DFT results

LAK on r²SCAN geometries run on InGaZnO4 in a low-density amorphous state at 5.53 g/cm³, O atom (bonded to 1 In, 1 Ga and 1 Zn; 3.16 Å from the defect) at an O vacancy (charge +2; the missing O was bonded to 1 In, 2 Ga and 1 Zn; nearest metals Ga at 2.1 Å, Ga at 2.2 Å, In at 2.5 Å, Zn at 2.8 Å and Ga at 3.7 Å) (remark: such values missed their lab check; a learned potential made the glass) finished: ¹⁷O C_Q = 5.03 MHz